With DFT (PBEsol), we obtain for Cu8AgPd5In6Sn4 (Pm) (remark: doubtful: the cell and its end members may not have kept one structure) a mixing energy relative to Cu4Ag3In3Sn2 and Cu4Pd3In3Sn2 in the R3m structure of -2.881 meV atom⁻¹. With HSE06 hybrid DFT, we obtain for Sn2In3PdAg2Cu4 (#6) (remark: doubtful: it includes the strain energy of another functional's geometry) a mixing energy relative to Cu4Ag3In3Sn2 and Cu4Pd3In3Sn2 in the R3m structure of -1.122 meV atom⁻¹.